Calculated properties

MoPt2Si3 (Pmc21)
functional: r2SCAN
spin polarisation of the current, negative for the minority spin: 0.0 %
lowest plasma frequency of any direction: 2.55 eV
highest plasma frequency of any direction: 4.20 eV
resistivity times mean free path: 25.0 10⁻¹⁶ Ω m²
resistivity times mean free path, along the best axis: 19.5 10⁻¹⁶ Ω m²
resistivity times mean free path, along the worst axis: 50.3 10⁻¹⁶ Ω m²